Compound & Space group & System & Theory & Remark & Result & measured \\
\hline
Cu$_{6}$LuO$_{8}$ & Fm-3m & - & PBEsol+DMFT & - & largest lasting moment of a d shell in the paramagnet 0.552 μB; largest instantaneous moment of a d shell 0.901 μB & - \\
TaIrZn2 & I-4m2 & neutral Ir-on-Zn antisite (site 2 of 2), 32-atom cell & r²SCAN+rVV10 & - & computed gap between filled and empty levels 0.000 eV & - \\
Ag$_{4}$GeSe$_{8}$TiZn$_{2}$ & C2 & - & HSE & - & volume 25.2 Å³/atom & - \\
GeSSe & Pmm2 & ultrathin sheet, 2L & r²SCAN+D3(BJ) & - & cleavage energy 0.29 J/m2 & - \\
Cd$_{2}$MgTe$_{6}$Zn$_{3}$ & Pmm2 & selenium atom occupying a tellurium lattice site (site 3 of 6), substituted fraction x = 1/12 & HSE & - & computed widest gap near the Fermi level 1.938 eV; computed gap between filled and empty levels 1.938 eV & - \\
2H-molybdenum diselenide & P6$_{3}$/mmc & - & HSE06+D3(BJ) & - & computed widest gap near the Fermi level 1.125 eV; computed gap between filled and empty levels 1.125 eV & band gap = 1.1 eV (n-type) \\
AlI$_{4}$In & P2$_{1}$/m & neutral missing iodine atom (site 1 of 6), 24-atom simulation cell & HSEsol & - & computed widest gap near the Fermi level 1.163 eV; computed gap between filled and empty levels 1.163 eV; net spin moment of the cell 1 μB; largest spin moment on one atom 0.215 μB & - \\
BPd$_{6}$Zn$_{2}$ (111) & Fm-3m & d$_{slab}$ = 13.7 Å & r²SCAN+D3(BJ)-ATM & doubtful & work function 4.73 eV & - \\